First-principles data

| compound | symmetry | system | method | remark | CQ(¹¹B) [MHz] |
|---|---|---|---|---|---|
| h-BN | P6_3/mmc, no. 194 | complex formed by an O atom occupying a N lattice site and an O atom occupying a N lattice site (O_N–O_N), at the measured lattice, charge -1, spin 1/2, about C1 symmetry, nucleus: B with 1 O at 1.41 Å, 1 N at 1.58 Å and 1 B at 1.63 Å, with the most spin | PBEsol on HSE06 geometries | the sign means little, as η is near 1 | 2.33 |